Computed values

LDA predicts that orthorhombic H3SnZr in Cmcm has a density of electronic states g(E) within roughly 0.4 eV on either side of the Fermi level of 0.199 states/eV per atom. r2SCAN+D3(BJ) predicts that a substitutional Hf impurity at the Ti site in hexagonal MoS4Ti in P-6m2 (1 of 4 replaced) has a density of electronic states g(E) within roughly 0.4 eV on either side of the Fermi level of 0.159 states/eV per atom. PBEsol predicts that tetragonal BaCu2O5Y in P4/mmm has a density of electronic states g(E) within roughly 0.4 eV on either side of the Fermi level of 0.457 states/eV per atom. LDA gives MgCu2-type Al2Sr (remark: doubtful: the average over energy may be far from the value at the Fermi level itself, and can even change the other way) a density of electronic states g(E) within roughly 0.4 eV on either side of the Fermi level of 0.563 states/eV per atom. r2SCAN predicts that a neutral missing N atom in hexagonal HfN in P63/mmc (36-atom supercell at -3% (0001) epitaxial strain) has a density of electronic states g(E) within roughly 0.4 eV on either side of the Fermi level of 0.289 states/eV per atom. rev-vdW-DF2 predicts that Ni substituting for Li (3-fold site) in LiCaSn in P-6m2 (1 in 12) has a density of electronic states g(E) within roughly 0.4 eV on either side of the Fermi level of 0.510 states/eV per atom. GFN1-xTB (tight binding) predicts that a neutral S vacancy in Ti2SeS in Imm2 (32-atom cell) has a density of electronic states g(E) within roughly 0.4 eV on either side of the Fermi level of 2.829 states/eV per atom. optB88-vdW gives a neutral missing Pt atom in trigonal HfPtSe2Te2 in P3m1 (calculated in a cell of 24 atoms) a density of electronic states g(E) within roughly 0.4 eV on either side of the Fermi level of 0.459 states/eV per atom. PW91 predicts that Zr substituting for Hf in Hf2CrN3 in P-3m1 (25% Zr) has a density of electronic states g(E) within roughly 0.4 eV on either side of the Fermi level of 0.323 states/eV per atom, a spin polarization near E_F of -11.07 %, a net spin magnetic moment per cell of 3.987 μ_B and a maximum site-projected spin moment of 1.997 μ_B. PBE gives rhombohedral GeSn in R-3m a density of electronic states g(E) within roughly 0.4 eV on either side of the Fermi level of 0.204 states/eV per atom. PBEsol gives a substitutional As impurity at the Si site in cubic Co3NiSi8 in Pm-3m (with 6.25% arsenic) a density of electronic states g(E) within roughly 0.4 eV on either side of the Fermi level of 0.248 states/eV per atom. LAK gives cubic Ag4Gd3Li in Im-3m (remark: doubtful) a density of electronic states g(E) within roughly 0.4 eV on either side of the Fermi level of 0.623 states/eV per atom.